- K9Te3HF2 [#164]: PBE0 (remark: doubtful: it includes the strain energy of another functional's geometry) mixing energy relative to K3TeF and K3TeH in the Pm-3m structure -0.349 meV/atom